DFT results

## alpha-PbO2-type GeO₂, neutral missing O atom, Ge-rich limit, 24-atom supercell
PBE+D3 results
remark: doubtful: it includes the strain energy of another functional's geometry
defect formation enthalpy ΔHf: 1.68 eV

## ordered TiSi₀.₅Ge₀.₅ (Pmmm, No. 47), neutral missing Ti atom (site 1 of 2), -1.2% biaxial epitaxial strain on (100) (ordered-phase indexing), 32-atom simulation cell, elemental phases as reference
DFT (PBE) results
defect formation enthalpy ΔHf: 1.54 eV

## ordered Rb₀.₅Na₀.₅HO (Pm, No. 6), neutral missing O atom (6-fold site), supercell size: 36 atoms, reference: pure elements
MACE-MPA-0 (machine-learned potential) results
defect formation enthalpy ΔHf: 3.94 eV

## C15 ZrMo2 (Fd-3m), neutral Zr vacancy, 24-atom cell, Zr-rich
DFT (PBE) results
defect formation enthalpy ΔHf: 5.35 eV

## hexagonal MgB₂, neutral interstitial O atom, B-rich limit, 24-atom supercell
DFT (PBE) results
remark: doubtful: it includes the strain energy of another functional's geometry
defect formation enthalpy ΔHf: -1.02 eV

## ordered In₀.₅Al₀.₅Sb (R3m, No. 160), neutral Sb on the Al site, supercell size: 28 atoms, reference: pure elements
DFT (PBEsol) results
remark: doubtful
defect formation enthalpy ΔHf: 1.28 eV

## HfNb₃N₄ (P-6m2, No. 187), neutral interstitial O atom, supercell size: 32 atoms, reference: pure elements
DFT (PBEsol) results
defect formation enthalpy ΔHf: 1.26 eV

## ordered MoS₀.₅Se₁.₅ (P3m1, No. 156), neutral S on the Mo site (next to 3 S and 3 Se), supercell size: 24 atoms, reference: pure elements
PET-OMat-S (machine-learned potential) results
remark: doubtful: it includes the strain energy of another functional's geometry
defect formation enthalpy ΔHf: 5.67 eV

## double perovskite Ba2MgWO6 (Fm-3m), neutral Ba vacancy, 30-atom cell, from the pure elements
DFT (PBEsol) results
defect formation enthalpy ΔHf: 9.19 eV

## Hf₆FeGa₂ (P-62m, No. 189), neutral Fe on the Hf site (13-fold site), supercell size: 27 atoms, reference: pure elements
MACE-MPA-0 (machine-learned potential) results
defect formation enthalpy ΔHf: 1.39 eV

## BaSrPt2As2 (P-3m1), neutral Ba-on-Sr antisite, 24-atom cell, from the pure elements
DFT (PBEsol) results
defect formation enthalpy ΔHf: 0.26 eV

## Nb₄WCN₄ (P3m1, No. 156), neutral interstitial O atom, supercell size: 40 atoms, reference: pure elements
r²SCAN+rVV10 results
remark: doubtful: it includes the strain energy of another functional's geometry
defect formation enthalpy ΔHf: 2.21 eV

## CaCu5 (P6/mmm), neutral Cu-on-Ca antisite, 36-atom cell, Cu-rich
DFT (PBE) results
remark: doubtful: it includes the strain energy of another functional's geometry
defect formation enthalpy ΔHf: 0.73 eV

## ordered Cd₀.₅Hg₀.₅S₀.₅Se₀.₅ (Pmm2, No. 25), neutral missing Se atom, supercell size: 32 atoms, reference: pure elements
WC results
remark: doubtful: it includes the strain energy of another functional's geometry
defect formation enthalpy ΔHf: 2.04 eV

## CoFe (R-3m), neutral Co vacancy, 32-atom cell, Fe-rich
MACE-MPA-0 (machine-learned potential) results
defect formation enthalpy ΔHf: 1.96 eV

## AlGaP2 (P-4m2), neutral Al vacancy, 32-atom cell, from the pure elements
DFT (PBEsol) results
defect formation enthalpy ΔHf: 4.97 eV

## Ga₅AlAs₆ (R3, No. 146), neutral As on the Al site, supercell size: 48 atoms, reference: pure elements
DFT (PBE) results
defect formation enthalpy ΔHf: 2.13 eV

## ordered Hf₀.₂Zr₀.₈N (I4/m, No. 87), neutral N interstitial, supercell size: 30 atoms, reference: pure elements
rev-vdW-DF2 results
remark: doubtful: it includes the strain energy of another functional's geometry
defect formation enthalpy ΔHf: 2.52 eV

## SnSi₅Ge₆ (P3m1, No. 156), neutral missing Ge atom (site 4 of 6), supercell size: 36 atoms, reference: pure elements
DFT (PBEsol) results
remark: doubtful: it includes the strain energy of another functional's geometry
defect formation enthalpy ΔHf: 2.77 eV

## BaEuSi4 (P-3m1), neutral Ba vacancy, 24-atom cell, from the pure elements
SevenNet-l3i5 (machine-learned potential) results
defect formation enthalpy ΔHf: 1.55 eV

## ordered InAs₀.₅Sb₀.₅ (P3m1, No. 156), neutral Sb on the As site, supercell size: 36 atoms, reference: pure elements
DFT (PBEsol) results
defect formation enthalpy ΔHf: 0.19 eV

## B3 ZnO, neutral missing Zn atom, Zn-rich limit, 32-atom supercell
PET-OMat-S (machine-learned potential) results
defect formation enthalpy ΔHf: 5.29 eV

## CdSnAs₂ (R-3m, No. 166), neutral Cd interstitial, supercell size: 28 atoms, reference: pure elements
TPSS results
remark: doubtful: it includes the strain energy of another functional's geometry
defect formation enthalpy ΔHf: 1.04 eV

## ordered MoSe₁.₂₅S₀.₇₅ (Cm, No. 8), neutral missing S atom (site 3 of 3), supercell size: 24 atoms, reference: pure elements
PET-OMat-S (machine-learned potential) results
remark: doubtful: it includes the strain energy of another functional's geometry
defect formation enthalpy ΔHf: 3.06 eV

## Ge₂SiN₄ (Cc, No. 9), neutral N interstitial, supercell size: 28 atoms, reference: pure elements
DFT (PBE) results
defect formation enthalpy ΔHf: 3.68 eV

## Ta3Al5 (P4/mmm), neutral Al vacancy (next to 8 Al and 4 Ta), 32-atom cell, Ta-rich
r2SCAN meta-GGA results
defect formation enthalpy ΔHf: 1.08 eV

## PbZrTe3 (R3m), neutral Zr vacancy, 35-atom cell, from the pure elements
rev-vdW-DF2 results
defect formation enthalpy ΔHf: 3.54 eV

## TiSnSe₄ (P3m1, No. 156), neutral Se on the Ti site, supercell size: 24 atoms, reference: pure elements
PBE+D3(BJ) results
defect formation enthalpy ΔHf: 3.63 eV

## ordered Ga₀.₂₅In₀.₇₅Sb (Amm2, No. 38), neutral missing Sb atom (next to 2 Ga and 2 In), supercell size: 32 atoms, reference: pure elements
r2SCAN meta-GGA results
remark: doubtful: it includes the strain energy of another functional's geometry
defect formation enthalpy ΔHf: 2.76 eV

## rock-salt NaBr (Fm-3m), neutral Br vacancy, 32-atom cell, Na-rich
DFT (PBE) results
defect formation enthalpy ΔHf: 0.87 eV

## ScAlO₃ (R-3, No. 148), neutral missing Al atom, supercell size: 40 atoms, reference: pure elements
DFT (PBEsol) results
remark: doubtful: it includes the strain energy of another functional's geometry
defect formation enthalpy ΔHf: 12.37 eV

## In2Ga4P3Sb3 (Pmm2), neutral In-on-Ga antisite (next to 4 P), 24-atom cell, from the pure elements
DFT (PBEsol) results
defect formation enthalpy ΔHf: 0.18 eV